## Zr7P4 (P-1), S_P (site 4 of 4), 1/16 substitution
r²SCAN+D3(BJ) results
density of states within about 0.4 eV of the Fermi level: 0.596 states/eV per atom

## NbMoN2 (P6_3/mmc), (11-20) facet, thickness t = 7.2 Å
DFT (LDA) results
work function: 3.85 eV

## CaLaN4 (C2), neutral V_N (site 1 of 2), cell size N_atoms = 24
r²SCAN+SOC results
density of states within about 0.4 eV of the Fermi level: 0.414 states/eV per atom

## B2NP (P-4m2), (100) surface, 10.1 Å film
hybrid DFT (HSE06) results
electron affinity: 4.63 eV

## Ag2HgGeSe4 (I-42m), (100) facet, thickness t = 14.7 Å
r²SCAN+D3(BJ) results
theoretical band gap: 0.71 eV

## HfPtGe (P-62m), (10-10) surface, 5.8 Å film
DFT (r2SCAN) results
mean distance to the nearest neighbour: 2.644 Å
distance between the film's outermost nuclei: 4.258 Å
shortest distance between two atoms: 2.558 Å

## LaUW2B8 (Amm2)
PET-OMat-S (machine-learned potential) results
shear modulus (Hill average): 175.1 GPa
Young's modulus (Hill average): 415.0 GPa
highest zone-centre vibration of the computed cell: 899.8 cm⁻¹
energy of mixing from UWB4 and LaWB4 in the Cmmm structure: 25.61 meV/atom
Poisson's ratio (Hill average): 0.185
longitudinal speed of sound in a polycrystal: 6.585 km/s

## Pt5Au (P4/mmm), Al_Pt (site 3 of 3), 1/20 substitution
hybrid DFT (HSE06) results
density of states within about 0.4 eV of the Fermi level: 0.817 states/eV per atom